First-principles data

We ran LDA on CuCrO2 (space group Cmcm) (at 4.5 GPa) and found that its magnetization M is 0.0 Bohr magnetons per atom.

When FeAs2O (space group Pmc21) (-3.6% uniaxial strain along [100], other dimensions held) is calculated with rVV10, the magnetization M is 0.0 Bohr magnetons per atom.

We ran r²SCAN on Mg3Cd2ZnTe6 (space group P3m1) and found that its E_form is -0.8 eV per atom.

We ran rSCAN on Hf2TiRh (space group P4/mmm) and found that its DOS within ~0.2 eV of E_F is 1.154 states/eV per atom.

We ran PBEsol+DMFT on IrRh3 (space group I4/mmm) and found that its largest persistent d-electron local moment in the paramagnet is 0.113 μ_B, its largest instantaneous d-shell magnetic moment is 1.311 μ_B and its quasiparticle mass renormalisation is 1.160.

We ran LDA on Tl2H2I3Br (space group Fmm2) (-0.5% biaxial strain in the (001) plane) and found that its energy difference ΔE with respect to the unstrained lattice is 0.227 meV atom⁻¹ and its average in-plane stress (tensile positive) is -0.190 GPa.

When Cs2Sr2AsBi (space group P4mm) is calculated with PBEsol, the atomic volume is 44 A^3/atom.

When Sr2MnO3 (space group C2/m) is calculated with OFR2, the DOS within ~0.4 eV of E_F is 0.126 states/eV per atom, the DOS spin polarization near E_F is -1.25 % and the maximum spin magnetic moment on a single atom is 3.203 μ_B.